First-principles data

Q: What does r²SCAN with HSE06 band edges give for BaSn/a-Al<sub>2</sub>O<sub>3</sub> (remark: a learned potential made the glass; doubtful)?
A: The p-type Schottky barrier is 5.07 eV.

Q: What does r²SCAN+rVV10 give for hexagonal AlN(11-20) on a monoclinic Ta<sub>2</sub>O<sub>5</sub>(100) substrate?
A: The ideal work of separation (W<sub>sep</sub>) is 2.73 J/m2, the minimum interfacial distance is 1.81 Å and the dipole potential step across the interface is -1.31 eV.

Task: estimate the r²SCAN+rVV10 with HSE06 band edges result for a cubic Ge(100)/hexagonal CuAlO<sub>2</sub>(10-10) stack.
Answer: VBO (Ge relative to CuAlO<sub>2</sub>) 1.97 eV and CBO (Ge relative to CuAlO<sub>2</sub>) -0.866 eV

Task: estimate the r²SCAN result for the AlP(001)/Al interface.
Answer: interface energy E<sub>int</sub> 1.08 J/m2

Q: What does r²SCAN+rVV10 give for the Rh(111)/ML WSi<sub>2</sub>N<sub>4</sub> contact?
A: The ideal work of separation (unrelaxed) is 0.541 J/m2, the monolayer–substrate separation is 3.07 Å, the work function Φ of the contact is 5.27 eV and the change in vacuum level upon adsorption of the 2D material is -1.04 eV.

Q: What does r²SCAN+rVV10 give for cubic Si(110) with an orthorhombic LaCrO3(100) overlayer, lattice match 2?
A: The ideal work of separation (W<sub>sep</sub>) is 2.17 J/m2, the minimum interfacial distance is 1.72 Å and the dipole potential step across the interface is -1.34 eV.

Q: What does r²SCAN+rVV10 give for cubic TiN(100) on a cubic RuSi(100) substrate?
A: The minimum interfacial distance is 2.09 Å and the dipole potential step across the interface is -1.85 eV.

Task: estimate the r²SCAN+rVV10 with HSE06 band edges result for the interface between Ag(111) and CaTiO<sub>3</sub>(001) (orthorhombic perovskite type).
Answer: n-type Schottky barrier 0.408 eV

Q: What does r²SCAN+rVV10 give for hexagonal Mg(0001) on a monoclinic Ba<sub>2</sub>ZnO<sub>3</sub>(010) substrate (remark: this method failed a lab check: work of separation)?
A: The ideal work of separation (W<sub>sep</sub>) is 0.284 J/m2.

Task: estimate the r²SCAN+rVV10 result for rhombohedral KHoS<sub>2</sub>(10-11) on a cubic Si(100) substrate.
Answer: ideal work of separation (W<sub>sep</sub>) 1.05 J/m2, minimum interfacial distance 2.21 Å and dipole potential step across the interface -2.15 eV

Task: estimate the r²SCAN+rVV10 with HSE06 band edges result for Fm-3m CoSi2(110) on Pnma Ca3AsN(100) (remark: this method failed a lab check: a barrier's change between two metals on one substrate).
Answer: n-type Schottky barrier 1.19 eV and p-type Schottky barrier 0.441 eV

Q: What does QSGW with the vertex give for Rb<sub>2</sub>SiAs<sub>2</sub> [Ibam]?
A: The bandgap E<sub>g</sub> (QSGW + vertex) is 2.37 eV and the smallest direct gap in vertex-corrected quasiparticle self-consistent GW is 2.64 eV.